ordered Sr0.5Ca0.5O (space group P-3m1), P-3m1 chemical order, 12% hetero-pairs by MVS → theoretical energy gap 3.62 eV
Ir2VAl (space group Fm-3m) by MVS → theoretical energy gap 0.00 eV
FeCoNi6 (space group Cmcm), -0.5% biaxial strain in the (010) plane by HSE06 → theoretical energy gap 0.00 eV
zinc diselenide (space group Fm-3m) by HSEsol → theoretical energy gap 0.00 eV
ordered Si0.25Ge0.75 (space group P3m1), -1.5% isotropic strain within the (0001) plane by PBEsol (remark: doubtful: the gap is so narrow that the bands may be crossed or inverted) → theoretical energy gap 0.02 eV
BaEuAg2Cu2Ge4 (space group C222), +1% uniaxial strain along [001] by HSE06 → theoretical energy gap 0.00 eV
Ir3RuO8 (space group Immm), uniaxial strain ∥ [100]: +3% by PBEsol → theoretical energy gap 0.00 eV
MgSn2PbTe4 (space group P2/m) by HSE06 → theoretical energy gap 0.26 eV